Computed values

Calculations on Tl3AlSn4 (Cmmm) with r²SCAN yield an enthalpy of formation of 0.15 eV atom⁻¹.
With GLLB-SC, we obtain for GeAs4STe6 (P-3m1) a theoretical smallest direct gap of 0.652 eV.